{"compound": "Be₂CsI₆Li", "space_group": "#1", "method": "G0W0 from r²SCAN", "least direct gap by G0W0 from r2SCAN [eV]": 6.36, "excess of the least direct gap over the band gap by G0W0 from r2SCAN [eV]": 0.15}
{"compound": "GaInTe₅", "space_group": "#82", "system": "start: r²SCAN", "method": "G0W0 from r²SCAN", "least direct gap by G0W0 from r2SCAN [eV]": 1.60, "excess of the least direct gap over the band gap by G0W0 from r2SCAN [eV]": 0.00}
{"compound": "Ge₂Se₃", "space_group": "#63", "system": "start: r²SCAN", "method": "G0W0 from r²SCAN", "least direct gap by G0W0 from r2SCAN [eV]": 2.07, "excess of the least direct gap over the band gap by G0W0 from r2SCAN [eV]": 0.20}
{"compound": "BaO₆Te₂", "space_group": "#63", "system": "start: r²SCAN", "method": "G0W0 from r²SCAN", "least direct gap by G0W0 from r2SCAN [eV]": 4.51, "excess of the least direct gap over the band gap by G0W0 from r2SCAN [eV]": 0.41}
{"compound": "Cs₂O₃Sn", "space_group": "#63", "method": "G0W0 from r²SCAN", "least direct gap by G0W0 from r2SCAN [eV]": 4.95, "excess of the least direct gap over the band gap by G0W0 from r2SCAN [eV]": 0.00}
{"compound": "CdCsDySe₃", "space_group": "#63", "system": "start: r²SCAN", "method": "G0W0 from r²SCAN", "remark": "4f levels left out", "least direct gap by G0W0 from r2SCAN [eV]": 3.70, "excess of the least direct gap over the band gap by G0W0 from r2SCAN [eV]": 0.00, "observed": "band gap = 2.51 eV (single crystal, (001) face)"}
{"compound": "SiC3", "space_group": "P42/nmc", "method": "G0W0 from r²SCAN", "least direct gap by G0W0 from r2SCAN [eV]": 2.94, "excess of the least direct gap over the band gap by G0W0 from r2SCAN [eV]": 0.20}
{"compound": "rock-salt BaSe", "space_group": "Fm-3m", "system": "start: r²SCAN", "method": "G0W0 from r²SCAN", "least direct gap by G0W0 from r2SCAN [eV]": 3.80, "excess of the least direct gap over the band gap by G0W0 from r2SCAN [eV]": 0.22, "observed": "smallest direct gap = 3.66 eV (NaCl type, single crystal, 2 K, direct gap at X point)"}